Calculated properties

We ran r2SCAN+rVV10 on Ga substituting for W (site 3 of 4) in W4S7Se (Pm) (12.5% Ga) (remark: doubtful) and found that its total spin moment per cell is 0.000 μB and its max. atomic spin moment m_s is 0.000 μB.
When a neutral vacancy on the silicon sublattice (VSi) in ZnSiO3 (zinc metasilicate) (#155) (40-atom supercell) is calculated with PBEsol+D3 (remark: doubtful: the moment doesn't fit the electron count, so bands are partly filled on this k-mesh), the total spin moment per cell is 1.873 μB and the max. atomic spin moment m_s is 0.278 μB.